{"formula": "RuSn2", "sg": "I4/mcm", "case": "r2SCAN structure", "xc": "r²SCAN+SOC + Boltzmann transport with a constant mean free path", "remark": "the same calculation in r2SCAN missed its lab check; a component's sign depends on the scattering that is assumed", "ordinary Hall coefficient R0 at 295 K in a weak field parallel to a (negative for electron-like carriers) [×10⁻¹⁰ m³/C]": 1.74, "normal Hall coefficient at 295 K in a weak magnetic field parallel to c (negative for n-type conduction) [×10⁻¹⁰ m³/C]": 1.38, "direction-averaged initial slope dρ_H/dB of the ordinary Hall resistivity at 295 K (negative if electron-like) [×10⁻¹⁰ m³/C]": 1.62}
{"formula": "Y4Rh9Si5", "sg": "R-3m, #166", "case": "r2SCAN structure", "xc": "r²SCAN+SOC + Boltzmann transport with a constant mean free path", "remark": "the same calculation in r2SCAN missed its lab check; so anisotropic that a polycrystal's value can lie far from the mean", "ordinary Hall coefficient R0 at 295 K in a weak field parallel to a (negative for electron-like carriers) [×10⁻¹⁰ m³/C]": 3.41, "normal Hall coefficient at 295 K in a weak magnetic field parallel to c (negative for n-type conduction) [×10⁻¹⁰ m³/C]": 8.31, "direction-averaged initial slope dρ_H/dB of the ordinary Hall resistivity at 295 K (negative if electron-like) [×10⁻¹⁰ m³/C]": 5.04}